trigonal ZrNbAlC [P-3m1] by HSE => density of states within about 0.4 eV of the Fermi level 0.288 states/eV per atom
Zr10Ga6N [P-31m], (11-20) surface, 8.1 Å film by MACE-MPA-0 (machine-learned potential) => surface energy 1.68 J/m²
MgSc2Mn [P4/mmm] by GGA-PBEsol (remark: without LO-TO splitting) => top optical phonon 268 cm⁻¹
Ti4Ru5Ge [P4/mmm] by HISS (remark: doubtful) => density of states within about 0.2 eV of the Fermi level 0.106 states/eV per atom
chalcopyrite copper thiogallate [I-42d] by r2SCAN+rVV10 => calculated widest gap near the Fermi level 1.283 eV, calculated gap between filled and empty levels 1.283 eV [lab value: band gap 2.5 eV (chalcopyrite, 298 K, direct)]
monoclinic YNiZn3(010) [P2_1/m], 4.0 Å slab by LDA => work function 3.71 eV
monoclinic CdSn5Te5S [Cm] by SevenNet-l3i5 (machine-learned potential) => shear modulus (Hill average) 14.01 GPa, Young's modulus (Hill average) 36.07 GPa, highest zone-centre vibration of the computed cell 171.5 cm⁻¹, Poisson's ratio (Hill average) 0.287, longitudinal speed of sound in a polycrystal 2.777 km/s, transverse speed of sound in a polycrystal 1.518 km/s
monoclinic Bi2Sb4SeTe8 [Cm] by HSE06+D3 => calculated band gap 0.64 eV
trigonal ordered Hf0.8Zr0.2S0.2Se1.8 [P3m1], Zr(Hf)[0] defect (site 2 of 4), 45 atoms/cell by r2SCANh => calculated widest gap near the Fermi level 1.244 eV, calculated gap between filled and empty levels 1.244 eV
Ba3Sr2Pt, (100) film, about 9 Å thick (on the ordered crystal's own axes), with Rb for the outermost Ba by r²SCAN => density of states within about 0.2 eV of the Fermi level 0.904 states/eV per atom
Ba2ZrPdO6 [Fm-3m] by HSE => calculated widest gap near the Fermi level 2.800 eV, calculated gap between filled and empty levels 2.800 eV
triclinic LaScPt2O8 [P-1] by GGA-PBEsol => volume 13.5 Å³ per atom
tetragonal MnFe3Ni2(110) [P4mm], 6.0 Å slab by GGA-PBEsol => work function 4.72 eV
tetragonal CoNi4Si10(101) [I4/m], 9.1 Å slab by HSE => density of states within about 0.2 eV of the Fermi level 0.243 states/eV per atom
Cs3CoH6 [Fm-3m] by HSE => energy of formation -0.23 eV per atom
monoclinic YSbS3 [P2_1/m] by PET-OMAD-S (machine-learned potential) => bulk modulus 62 GPa
lacroixite (NaAlPO4F), V(F)[0] defect, 48 atoms/cell by HSE => calculated widest gap near the Fermi level 3.307 eV, calculated gap between filled and empty levels 2.439 eV, net spin moment of the cell 1 μB, largest spin moment on one atom 0.049 μB
ordered MoSe1.5Te0.5, atomically thin sheet by vdW-DF2 (remark: doubtful) => electron affinity 4.38 eV
orthorhombic SrCaNH [Imma] by vdW-DF3-opt2 => mean electron mass 0.64 electron masses
monoclinic BeZnI4 [C2], S(I) defect, 1/24 substitution by r2SCAN+D3(BJ) => substitution energy 1.48 eV
scheelite-type calcium molybdenum oxide(001) [I4_1/a], 11.3 Å slab by rev-vdW-DF2 => ionization potential 7.59 eV
tetragonal RhCo5Pt2 [I4/mmm] by GGA-PBEsol => density of states within about 0.4 eV of the Fermi level 1.254 states/eV per atom, spin polarisation near the Fermi level -41.02 %, largest spin moment on one atom 1.871 μB
tetragonal Zr2ZnIn(100) [I4/mmm], 10.8 Å slab by LDA => work function 4.10 eV
cubic RbBaHgBi(110) [F-43m], 8.9 Å slab by MS-PBEl => ionization potential 2.73 eV
monoclinic Ag2CdSiSeTe3(010) [Cm], 8.8 Å slab by HSE => calculated band gap 1.64 eV
rhombohedral Ba2Pt(11-20) [R-3m], 9.0 Å slab by r2SCAN+SOC => density of states within about 0.2 eV of the Fermi level 0.617 states/eV per atom
orthorhombic NaLiTe(010) [Pnma], 11.4 Å slab by rSCAN => calculated smallest direct gap 2.574 eV
La2ScPd4Sb3 [C222], Y substituting for La, 1 in 6 by GGA-PBEsol => density of states within about 0.4 eV of the Fermi level 0.514 states/eV per atom
tetragonal manganese monoselenide [P4/nmm] by r2SCAN+rVV10 => lattice constant a 4.206 Å, lattice constant c 5.261 Å
cubic CrAl [Fd-3m], V(Cr)[0] defect, 32 atoms/cell by PBEsol+DMFT => largest lasting moment of a d shell in the paramagnet 1.239 μB, largest instantaneous moment of a d shell 2.452 μB
tetragonal MoSi7C8 [I-4m2], Bi(Si) defect (site 2 of 2), 1/14 substitution by LDA => density of states within about 0.4 eV of the Fermi level 0.301 states/eV per atom, net spin moment of the cell 0.006 μB, largest spin moment on one atom 0.024 μB
orthorhombic Na3TlI4 [Cmmm], Te(I) defect (next to 5 Na and 1 Tl), Te doping level: 12.5% by r²SCAN => net spin moment of the cell 1 μB, largest spin moment on one atom 0.326 μB